According to DFT (r2SCAN), a Ga atom (neighbours O at 1.82, 1.83 and 1.83 Å; H at 1.66 Å; nearest metal Ga at 2.84 Å; 1.66 Å from the defect) at an O vacancy holding one H (charge 0; as H on metal; the missing O was bonded to 1 Ga and 2 Zn; nearest metals Zn at 1.9 Å, Ga at 1.9 Å, Zn at 2.2 Å, Ga at 2.8 Å and Zn at 2.9 Å) in non-crystalline InGaZnO4 (remark: a learned potential made the glass; the structure isn't a minimum in HSE06; this form is never the stable one in HSE06) has a s-orbital spin population in the atom's PAW sphere of 0.011 electrons, a spin-up minus spin-down p occupancy of the atom's PAW sphere of 0.019 electrons and a d-orbital spin population in the atom's PAW sphere of 0.003 electrons. At the DFT (r2SCAN) level, an O atom (neighbours Ga at 1.83 Å (which has 3 O), Ga at 1.85 Å (4 O), Ga at 1.85 Å (4 O); 3.69 Å from the defect) at an O vacancy holding one H (charge 0; as H on metal; the missing O was bonded to 3 Ga; nearest metals Ga at 1.7 Å, Ga at 1.8 Å, Ga at 2.4 Å, Ga at 3.0 Å and Ga at 3.2 Å) in non-crystalline Ga2O3 (remark: a learned potential made the glass; this form is never the stable one in HSE06) shows a s-orbital spin population in the atom's PAW sphere of 0.006 electrons and a spin-up minus spin-down p occupancy of the atom's PAW sphere of 0.078 electrons. According to HSE06 on r²SCAN geometries, an H atom (neighbours Ga at 1.59 Å (which has 3 O), Zn at 1.72 Å (4 O); nearest O at 2.29 and 2.48 Å) at an O vacancy holding one H (charge 0; as H on metal; the missing O was bonded to 1 Ga and 3 Zn; nearest metals Zn at 1.6 Å, Zn at 1.7 Å, Zn at 1.8 Å, Zn at 3.5 Å and Zn at 3.5 Å) in amorphous phase of In-Ga-Zn-O with 1:3:6 cation stoichiometry (remark: a learned potential made the glass; this form is never the stable one in HSE06) has a s-orbital spin population in the atom's PAW sphere of 0.003 electrons. At the HSE06 on r²SCAN geometries level, an In atom (neighbours O at 2.07, 2.10, 2.11, 2.12 and 2.20 Å; nearest metal Ga at 3.11 Å; 5.01 Å from the defect) at an O vacancy (charge +1; the missing O was bonded to 3 In; nearest metals In at 1.7 Å, In at 2.2 Å, In at 2.3 Å, Ga at 3.1 Å and Zn at 3.4 Å) in amorphous In-Ga-Zn oxide (In:Ga:Zn = 2:3:1) (remark: a learned potential made the glass; this form is never the stable one in HSE06) shows a s-orbital spin population in the atom's PAW sphere of 0.005 electrons, a spin-up minus spin-down p occupancy of the atom's PAW sphere of 0.003 electrons and a d-orbital spin population in the atom's PAW sphere of 0.001 electrons. At the HSE06 on r²SCAN geometries level, a Zn atom (neighbours O at 1.89, 1.97 and 2.04 Å; nearest metal Ga at 2.61 Å; 2.54 Å from the defect) at an O vacancy holding one H (charge 0; as H on metal; the missing O was bonded to 2 Ga and 1 Zn; nearest metals Ga at 1.9 Å, Ga at 2.0 Å, Ga at 2.5 Å, Zn at 2.5 Å and Zn at 3.1 Å) in amorphous Ga-Zn-O with Ga:Zn = 1:5 (remark: a learned potential made the glass; this form is never the stable one in HSE06) shows a s-orbital spin population in the atom's PAW sphere of 0.026 electrons, a spin-up minus spin-down p occupancy of the atom's PAW sphere of 0.027 electrons and a d-orbital spin population in the atom's PAW sphere of 0.032 electrons. At the LAK on r²SCAN geometries level, an O atom (neighbours Ga at 1.87 Å (which has 4 O), Ga at 1.90 Å (3 O), Zn at 2.05 Å (4 O), Zn at 2.23 Å (5 O); 3.41 Å from the defect) at an O vacancy (charge +1; the missing O was bonded to 3 Ga; nearest metals Ga at 2.0 Å, Ga at 2.4 Å, Ga at 2.5 Å, Ga at 3.1 Å and Zn at 3.5 Å) in amorphous Ga-Zn oxide (Ga:Zn = 5:1) (remark: a learned potential made the glass; this form is never the stable one in HSE06) shows a s-orbital spin population in the atom's PAW sphere of 0.009 electrons and a spin-up minus spin-down p occupancy of the atom's PAW sphere of 0.054 electrons. According to LAK on r²SCAN geometries, an O atom (neighbours Zn at 1.91 Å (which has 4 O), Ga at 1.94 Å (4 O), Zn at 2.14 Å (5 O), In at 2.15 Å (6 O); 3.27 Å from the defect) at an O vacancy holding two H (charge +1; as H2; the missing O was bonded to 1 In, 1 Ga and 1 Zn; nearest metals Ga at 2.0 Å, Zn at 2.0 Å, In at 2.9 Å, Ga at 3.1 Å and Ga at 3.2 Å) in amorphous phase of In-Ga-Zn-O with 1:2:1 cation stoichiometry (remark: a learned potential made the glass; this form is never the stable one in HSE06) has a s-orbital spin population in the atom's PAW sphere of 0.003 electrons and a spin-up minus spin-down p occupancy of the atom's PAW sphere of 0.042 electrons. According to HSE06 on r²SCAN geometries, an O atom (neighbours Ga at 1.84 Å (which has 3 O), Ga at 1.87 Å (4 O), Zn at 1.94 Å (3 O); 2.91 Å from the defect) at an O vacancy (charge +1; the missing O was bonded to 2 Ga and 2 Zn; nearest metals Ga at 1.9 Å, Zn at 1.9 Å, Zn at 2.5 Å, Zn at 3.0 Å and Ga at 3.1 Å) in amorphous Ga-Zn-O with Ga:Zn = 1:1 (remark: a learned potential made the glass; this form is never the stable one in HSE06) has a s-orbital spin population in the atom's PAW sphere of 0.011 electrons and a spin-up minus spin-down p occupancy of the atom's PAW sphere of 0.040 electrons.